First-principles data

## clean C54-TiSi₂(001), surface Si atom (bonded to Si and 4 Ti, and to O and Mo of the adsorbate; 0.1 Å below the adsorbate-free surface's top heavy atom) beside intact adsorbed MoO2Cl2, adsorbed at an areal density of 0.64/nm²
r²SCAN+rVV10 results
remark: the thin slab distorts; the surface is metastable, as it has a lower form; partly dissociated, with a bond stretched by over 18%; at best metastable, as a reacted form is lower
r(Si-Si): 2.48 Å
distance from Si to its nearest bonded Ti neighbour: 2.50 Å
longest Si–Ti bond length: 2.86 Å
distance from surface Si to the bonded O atom of the adsorbate: 1.75 Å
distance from surface Si to the bonded Mo atom of the adsorbate: 2.35 Å

## gas-phase dissociation Ni(CO)2(CNMe)⁻ → Ni(CO)(CNMe)⁻ + CO, CNMe: methyl isocyanide
ωB97M-V//ωB97X-D3(BJ) results
remark: not checked against measurements; the double hybrid and the other functionals disagree
dissociation energy at 0 K: 1.35 eV

## amorphous mixed oxide of indium, gallium and zinc in the atomic proportions 4:2:3, O atom (bonded to 3 In and 1 Zn at 1.94 to 2.27 Å), quenched, defect-free, sample ID 5
r²SCAN results
remark: such values missed their lab check; a learned potential made the glass
¹⁷O NMR quadrupolar coupling parameter C_Q: -1.84 MHz
EFG asymmetry parameter η: 0.20

## monoclinic HfO₂, Rh at an interstitial site (Rhᵢ), μ_tot(q = +2) = 1 μB, μ_tot(q = +1) = 0 μB
DD-r²SCAN results
remark: the host also self-traps holes; such barriers missed their lab check, and real ones can be far lower
E_b,p (classical, CC diagram, q = +1 before capture): 1.05 eV
E_b (Marcus), hole capture, q = +1: 0.81 eV

## system of two uncharged Xe atoms in free space, lowest electronic state identified
scalar-relativistic r²SCAN results
HOMO level at 2.4 Å separation: -4.63 eV
HOMO level at 2.6 Å separation: -5.54 eV
HOMO level at 2.8 Å separation: -6.28 eV
HOMO level at 3 Å separation: -6.85 eV
HOMO level at 3.25 Å separation: -7.39 eV
HOMO level at 3.5 Å separation: -7.76 eV

## cubic AlP, Ta incorporated on the Al sublattice (Ta_{Al}), charge q = 0, 2S = 2
HSE06 (partly with r²SCAN force constants) + T-matrix results
remark: not checked against measurements; leaves out scattering by the defect's spin or reorientation
ν_res for phonon scattering: 2.1 THz

## V_Ir on the Ir/Si-terminated (010) surface of MnP-type IrSi, unreconstructed
PBEsol results
remark: not checked against measurements; the perfect crystal would probably distort at 0 K; this ideal face wouldn't be stable in equilibrium; the crystal distorts easily, so it may depend on the cell; may not be converged with the cell's size
effective formation energy at 300 °C relative to the stoichiometric bulk crystal: 0.68 eV

## bare Pt(111), MoCl5 adsorbed on a full inhibitor layer of (dimethylamino)trimethylsilane (bound by SiMe3(NMe2) → SiC5H14N* + ½ H2; 1.8 per nm²), 1.67 nm² cell
transition-state theory on rev-vdW-DF2//r²SCAN+rVV10 results
remark: not checked against measurements; its electronic state is in doubt; the inhibitors move aside, over an unknown barrier; with estimated vibrations
Arrhenius activation energy for molecular desorption (400 °C): 1.39 eV
log10[k_des,mol (s⁻¹)] at 250 °C: 4.8
log10[k_des,mol (s⁻¹)] at 400 °C: 7.8
log10[k_des,mol (s⁻¹)] at 550 °C: 9.6

## tetragonal LaNiPO (space group P4/nmm, no. 129), r²SCAN geometry
PBEsol + Boltzmann transport with a constant relaxation time results
remark: the same calculation in r2SCAN missed its lab check on Hall coefficients for a constant mean free path; a component's sign depends on the scattering that is assumed; so anisotropic that a polycrystal's value can lie far from the mean; numerically unsure, as it hardly conducts in one direction
ordinary Hall coefficient R_0 at 295 K in a weak field parallel to a (negative for electron-like carriers): -4.54 ×10⁻¹⁰ m³/C
R_H (ordinary, B → 0, B ∥ c, T = 295 K, negative if electron-like): -1.01 ×10⁻¹⁰ m³/C
orientation-averaged normal Hall coefficient at 295 K (low field, negative for n-type conduction): -3.37 ×10⁻¹⁰ m³/C

## amorphous InGaZnO₄ quenched at 270 K/ps, Ga atom (with a share of the trapped electrons; neighbours O at 1.86, 1.87 and 1.88 Å; nearest metal Zn at 2.54 Å; 1.76 Å from the defect) at an O vacancy (charge 0; the missing O was bonded to 2 Ga and 1 Zn; nearest metals Zn at 1.6 Å, Ga at 1.8 Å, Ga at 1.8 Å, Zn at 3.2 Å and In at 3.4 Å)
r²SCAN ΔSCF results
remark: not checked against measurements; a learned potential made the glass
Ga 2p core-level binding energy shift relative to the Ga average in the defect-free film: -0.25 eV

## pristine RuAl (110) facet, Ga atom (bonded to 3 C, and to 2 Ru and Al of the surface) of intact adsorbed GaMe3, adsorbed at an areal density of 1.00/nm²
r²SCAN+rVV10 results
remark: at best metastable, as a reacted form is lower
distance from Ga to its nearest bonded C neighbour: 1.98 Å
longest Ga–C bond length: 2.26 Å
smallest r(Ga–Ru) to a substrate atom: 2.56 Å
length of the longest bond from gallium to surface ruthenium: 2.63 Å
adsorbate–substrate bond distance d(Ga–Al): 2.66 Å
height relative to the topmost heavy atom of the surface before adsorption: 2.2 Å

## the reaction SiC* → C* + Si* on Al-terminated θ-CuAl2(001)
optB88-vdW//rev-vdW-DF2 results
remark: the same calculation in rev-vdW-DF2 missed its lab check; the saddle has no imaginary mode on a rigid slab
reaction barrier measured from the adsorbed reactant: 0.58 eV